First-principles data

According to r2SCAN+rVV10, C20H14Te2 in C2/c has a hole eff. mass (b direction) of 2.8 mₑ and a m_h* along [101] of 5.4 mₑ.

According to r2SCAN+rVV10, Ra2NCl in R-3m has an ab-plane hole mass of 1.6 mₑ and a hole effective mass along c of 2.1 mₑ.

At the r2SCAN+rVV10 level, ClPoPr in P4/nmm shows an ab-plane hole mass of 0.26 mₑ and a hole effective mass along c of 2.0 mₑ.

At the DFT-r2SCAN level, BaInOsO6 in P312 shows an ab-plane hole mass of 2.4 mₑ and a hole effective mass along c of 4.7 mₑ.

According to DFT-r2SCAN, AgLiO14S4 in P-1 has an effective mass of holes at an angle of 14° to [111] of 13 mₑ, an effective mass of holes at an angle of 18° to [11−1] of 21 mₑ and an effective mass of holes at an angle of 11° to [1−10] of 31 mₑ.

According to r2SCAN+rVV10, Ac2Cs3S6Y in C2/m has a hole mass 13° off the a-axis of 1.7 mₑ, a hole eff. mass (b direction) of 2.3 mₑ and an effective hole mass along a direction tilted 13° from the normal to the a–b plane of 3.2 mₑ.

At the DFT-r2SCAN level, AgPdIO6 in P-31c shows an ab-plane hole mass of 2.1 mₑ and a hole effective mass along c of 1.2 mₑ.

At the r2SCAN+rVV10 level, Se3Sn2Te in Pm shows a hole eff. mass (b direction) of 0.17 mₑ, a hole mass 16° off the bc-plane normal of 1.4 mₑ and a valence-band hole effective mass at an angle of 16° to c of 8.3 mₑ.

According to r2SCAN+rVV10, Ag3HoS6Y2 in C2/m has an effective mass of holes at an angle of 21° to [10−1] of 0.55 mₑ and a hole mass transverse to that direction of 0.72 mₑ.

At the r2SCAN+U level, CoMg6O8Zn in P4/mmm shows an ab-plane hole mass of 3.1 mₑ and a hole effective mass along c of 0.76 mₑ.

According to DFT-r2SCAN, CaP2O6 in C2/c has a hole effective mass along c of 1.6 mₑ and a hole eff. mass (b direction) of 3.1 mₑ.

At the r2SCAN+rVV10 level, Cl4CsIn in I4_1/a shows an ab-plane hole mass of 10 mₑ and a hole effective mass along c of 43 mₑ.

According to r2SCAN+rVV10, LaTe6Tl3Y2 in C2/m has an out-of-plane hole effective mass (⊥ ab) of 0.19 mₑ, a hole eff. mass (b direction) of 0.29 mₑ and an effective hole mass parallel to a of 0.29 mₑ.

At the DFT-r2SCAN level, Cl8CuNa6 in I4/mmm shows an ab-plane hole mass of 3.1 mₑ.

According to DFT-r2SCAN, B2H2In2Na2O18P4 in P2_1/c has an effective hole mass parallel to a of 1.9 mₑ.

According to r2SCAN+rVV10, AgCl2Cs2F2 in Cmce has a hole effective mass along c of 3.6 mₑ and a hole eff. mass (b direction) of 4.0 mₑ.

According to DFT-r2SCAN, lead hexafluorozirconate (PbZrF6) in Cmme has a hole eff. mass (b direction) of 0.72 mₑ, a hole effective mass along c of 0.76 mₑ and an effective hole mass parallel to a of 5.4 mₑ.

At the DFT-r2SCAN level, Ag2CaO12P4 in P4/nbm shows an ab-plane hole mass of 4.3 mₑ and a hole effective mass along c of 2.5 mₑ.

According to r2SCAN+U, CrGa2O6V in R3 has an ab-plane hole mass of 7.8 mₑ and a hole effective mass along c of 5.7 mₑ.

According to DFT-r2SCAN, Rb3KTl2H6 in P-3m1 has an ab-plane hole mass of 1.5 mₑ and a hole effective mass along c of 0.38 mₑ.

At the r2SCAN+rVV10 level, LiAgBr4 in C2/c shows a hole mass 15° off the bc-plane normal of 1.1 mₑ, a hole eff. mass (b direction) of 1.1 mₑ and a valence-band hole effective mass at an angle of 15° to c of 5.1 mₑ.

At the DFT-r2SCAN level, Pt2SiSnTi2 in Pm shows a hole eff. mass (b direction) of 0.91 mₑ, a hole mass 11° off the bc-plane normal of 1.4 mₑ and a valence-band hole effective mass at an angle of 11° to c of 2.5 mₑ.

According to r2SCAN+U, SFMO (Sr2FeMoO6) in P2_1/c has an out-of-plane hole effective mass (⊥ ab) of 1.0 mₑ, a hole eff. mass (b direction) of 3.6 mₑ and an effective hole mass parallel to a of 6.0 mₑ.

At the r2SCAN+rVV10 level, molybdenum difluoride dioxide (MoO2F2) in Pmc2_1 shows a hole eff. mass (b direction) of 1.0 mₑ and a hole effective mass along c of 1.7 mₑ.

At the r2SCAN+rVV10 level, La2SrTe4 in I-42d shows an ab-plane hole mass of 0.53 mₑ and a hole effective mass along c of 5.4 mₑ.

At the r2SCAN+rVV10 level, C24H44N2O4 in P-1 shows a hole effective mass at 15° from the b axis of 12 mₑ.

At the DFT-r2SCAN level, O6Sn2Ti in P4_2/mnm shows an ab-plane hole mass of 1.5 mₑ and a hole effective mass along c of 1.9 mₑ.

According to DFT-r2SCAN, CdMnS2 in P3m1 has an ab-plane hole mass of 2.8 mₑ and a hole effective mass along c of 1.4 mₑ.

At the r2SCAN+U level, magnesium cobalt pyrophosphate (MgCoP2O7) in C2 shows a hole mass 28° off the bc-plane normal of 9.2 mₑ, a hole eff. mass (b direction) of 15 mₑ and a valence-band hole effective mass at an angle of 28° to c of 20 mₑ.

According to DFT-r2SCAN, Rb3TlO3 in P21/c has a hole eff. mass (b direction) of 23 mₑ and a hole mass 10° off the bc-plane normal of 39 mₑ.

At the DFT-r2SCAN level, Tl3Sc2US6 in C2/m shows a hole mass 2° off the a-axis of 9.0 mₑ, a hole eff. mass (b direction) of 14 mₑ and an effective hole mass along a direction tilted 2° from the normal to the a–b plane of 29 mₑ.

At the DFT-r2SCAN level, Tb2GeTaN5 in Cmc21 shows a hole effective mass along c of 0.62 mₑ, an effective hole mass parallel to a of 0.85 mₑ and a hole eff. mass (b direction) of 1.7 mₑ.